GeSc4Se7 (space group P-3m1, #164) ([11-20] axis strained by +2.25%, remaining dimensions unchanged) was studied in HSE06, where its theoretical smallest direct gap equals 1.868 eV.
Within HSE06+D3(BJ), Na2PdI6 (space group R-3, #148) is found to have a theoretical smallest direct gap of 1.322 eV and a hole mass (harmonic mean over directions) of 0.466 m_e.